DFT (PBEsol) gives Hf4GeC2P [P-6m2] a bulk elastic modulus of 176 GPa. DFT (PBEsol) predicts that RbCsHg2As2 [P-3m1] has a bulk elastic modulus of 29 GPa. SevenNet-0 (machine-learned potential) gives NaInSeTe [I212121] (remark: doubtful: it relaxed to a cell whose proportions differ from the given one's by over 8%) a bulk elastic modulus of 22 GPa. CHGNet 0.3.0 (machine-learned potential) gives Y3MoO6 [R-3] a bulk elastic modulus of 111 GPa. MACE-MPA-0 (machine-learned potential) predicts that Zn3HgS2Se2 [C2] has a bulk elastic modulus of 57 GPa. PET-OMat-S (machine-learned potential) predicts that BaSrAg4 [Immm] has a bulk elastic modulus of 33 GPa. r2SCAN meta-GGA predicts that osbornite (TiN) has a bulk elastic modulus of 296 GPa. Measurements on it find a bulk modulus of 325 GPa (cubic). DFT (PBEsol) gives Ru3Pd3Ge2Si [P-6] a bulk elastic modulus of 206 GPa. DFT (PBEsol) predicts that Ru2PtPd [P4/mmm] has a bulk elastic modulus of 294 GPa. r2SCAN meta-GGA predicts that Ca2AuPd [P4/mmm] has a bulk elastic modulus of 58 GPa. vdW-DF2 predicts that ScIn2Al [P4/mmm] has a bulk elastic modulus of 46 GPa. DFT (PBEsol) predicts that HfZr5As8 [I-4] has a bulk elastic modulus of 127 GPa.